First-principles data

compound  system  method  remark  log10(R_Ru(0001)/R_SiOCH) for uptake at 150 °C  log10(R_Ru(0001)/R_SiOCH) for uptake at 250 °C  log10(R_Ru(0001)/R_SiOCH) for uptake at 350 °C
bare Ru(0001) versus methylated amorphous SiO2 (a model of SiOCH), with 2.8 Si-CH3 and 1.4 OH per nm²  initial uptake of RuO4 after the inhibitor acetylacetone (enol) (100 Pa; a layer with a one-molecule gap in each cell wherever it stays), precursor at 10 Pa  transition-state theory on rev-vdW-DF2//r2SCAN+rVV10 (no better than guessing on published processes)  this method missed its lab check on sticking probabilities; first steps on ideal surfaces, not a film's selectivity; one patch of a glass that a learned potential made; the slab may have a lower form; this approach missed its lab check on selectivity; uptake on Ru(0001) may be too high; uptake on SiOCH may be too low  13.8  11.9  10.6